| compound | symmetry | method | magnetic moment [μB per atom] |
|---|---|---|---|
| CuNi$_3$Co$_3$ | #176 | r²SCAN | 1.1 |
| Ce3NiSiS7 | P63 | r²SCAN | 0.2 |
| RuTl$_2$Br$_6$ | #128 | r2SCAN+rVV10 | 0.0 |
| PtNi$_2$Co | #25 | r²SCAN | 1.0 |
| Mo6O11 | P-1 | r2SCAN+U | 0.0 |
| Cr$_2$O$_5$ | #19 | r2SCAN+U | 0.3 |
| CoSbTe | #10 | r²SCAN | 0.1 |
| Fe$_5$La$_{12}$C$_{15}$ | #189 | r²SCAN | 0.0 |
| Y2CoPdO6 | P21/c | r2SCAN+U | 0.0 |
| Ni$_2$SrF$_6$ | #162 | r2SCAN+U | 0.4 |
| Mn4Pd4Pt5 | I4/m | r²SCAN | 0.0 |
| V$_3$CsF$_9$ | #191 | r2SCAN+U | 0.5 |